DFT results

According to MACE-MPA-0+D3(BJ) (machine-learned potential), Sb₂SSeTe in R3m has a lowest zone-center optical phonon frequency (negative if imaginary) of 58.37 1/cm.

According to MS2, K₄ZnPAs(112̄0) in R3m (11.3 Å slab) has an electron affinity (EA) of 1.99 eV.

At the PBE level, the Fe-Ni-Li-Al compound FeNi₂LiAl₂ in Pm shows an electronic density of states near the Fermi level (within about 0.4 eV) of 0.564 states/eV per atom, a degree of spin polarisation around EF of -24.34 % and a largest single-site spin moment (m_max) of 2.179 μB.

At the PBE+D3(BJ) level, N substituting for S (site 2 of 3) in TiS3 in P21/m (1 in 24) (remark: doubtful) shows a M_tot per cell of 0.374 μB and a largest single-site spin moment (m_max) of 0.023 μB.

According to HSE06@PBE, SnSi5 in P3m1 (remark: doubtful: the step to a band edge, which was taken from another method's bands, may not hold here) has a calculated minimum direct band gap of 0.919 eV.

At the SCAN level, TiSn₃S₈ (titanium tin sulfide) in R3̄m (remark: doubtful: it includes the strain energy of another functional's geometry) shows a formation energy per atom of -0.68 eV atom⁻¹.

At the r²SCAN level, a N-on-O substitution (N(O)) (next to 1 Sb and 1 Ta) in K₂TaSbO₆ in P4/mmm (doped with 16.7% nitrogen) shows a lattice constant a of 4.010 Å, a lattice constant c of 8.031 Å, an avg. dopant–NN distance (2 neighbors) of 2.013 Å and a ΔV/V (per-atom volumes) of 2.490 %.

At the PBE level, B1 MgSe(110) (9.7 Å slab) shows an E_surf of 0.74 J/m².

According to PBE, an In-on-Si substitution (In(Si)) (site 1 of 5) in Si₅GeN₈ in Pm (site fraction 1/10) has a substitution energy of 5.92 eV.

At the r²SCAN level, a neutral O vacancy defect (Vac(O)) in hexagonal Ag₂O (O-rich limit, 27-atom supercell) shows a ΔEf of -0.34 eV.

According to r²SCAN, Ga substituting for Al in Pt2CuAl in P4/mmm (1 in 8) has an electronic density of states near the Fermi level (within about 0.4 eV) of 0.208 states/eV per atom.

At the LDA level, a 2D form of BP in P6₃/mmc (1L) shows a cleaving energy of 0.18 J/m².

According to PBEsol, the (0001) surface of Mn3Sn in P63/mmc (4.2 Å film) has a work function of 4.52 eV.

At the PBE level, a film with its surfaces parallel to the (101̄0) planes of Nb₂C (niobium carbide) (roughly 8 Å in thickness, outermost Nb sites occupied by Ti) shows a work function of 3.11 eV.

According to r²SCAN, a C-on-N substitution (C(N)) (next to 4 Nb and 2 Ta) in TaNbN₂ (tantalum niobium nitride) in Pmm2 (doped with 25% carbon) has an electronic density of states near the Fermi level (within about 0.4 eV) of 0.323 states/eV per atom.

According to r²SCAN, a neutral Zr self-interstitial (Zrᵢ) in ZrWN₂ (zirconium tungsten nitride) in P6̄m2 (32-atom supercell, referenced to the pure elements) (remark: doubtful: it includes the strain energy of another functional's geometry) has a ΔEf of 5.29 eV.